DFT-PBEsol run on TlTaF6 (space group R-3) finished: C33 = 14.79 GPa, C44 = 9.76 GPa, ν (Hill average) = 0.362, aggregate compressional wave velocity VP = 2.156 km s⁻¹, S-wave velocity of the polycrystalline material = 1.003 km s⁻¹, Debye temperature from elastic constants = 113.5 K
DFT-r2SCAN run on rhombohedral NbTiCN (space group R-3m) finished: phonon-limited basal-plane resistivity at 300 K = 25.00 μΩ-cm, 300 K lattice-scattering resistivity along c = 57.24 μΩ-cm, total EPC strength λ = 0.780, electronic mean free path at T = 300 K = 4.089 nm